KNbWO6 [P3]
functional: r²SCAN
lowest eigenvalue of the piezoelectric strain tensor d_3jk (field along polar axis 3): 0.2 pC/N
highest piezoelectric coupling k² for thickness-shear vibration: 0.1 %
maximum e31,f: 0.06 C/m2
(e31,f²/ε)_max: 0.0 GPa